formula & system & method & remark & total energy difference, heaped or upright configuration minus flat-lying configuration [eV] \\
\hline
2-atom cobalt cluster supported on α-cristobalite SiO$_2$(101) with Si-H groups at a coverage of 4.9 nm⁻² & before reaction with the surface & r2SCAN+rVV10 & this method missed its lab check; rests on an intact structure that is metastable against reacting with the surface; the flat form may be barely stable, or a saddle & 0.13 \\